Computed values

| Crystal | Case | Theory | Remark | ¹⁷O quadrupole coupling C_Q (eQV_zz/h) [MHz] | Electric field gradient asymmetry parameter |
|---|---|---|---|---|---|
| non-crystalline InGaZnO4 formed by cooling at 3 kelvin per picosecond | O atom (bonded to 2 In, 1 Ga and 1 Zn; 3.73 Å from the defect) at an O vacancy (charge 0; the missing O was bonded to 1 In, 1 Ga and 1 Zn; nearest metals In at 1.7 Å, Zn at 2.0 Å, Ga at 2.1 Å, Zn at 2.8 Å and Ga at 3.1 Å) | DFT-r2SCAN | such values missed their lab check; a learned potential made the glass; it may ionize in a larger cell | 2.94 | 0.40 |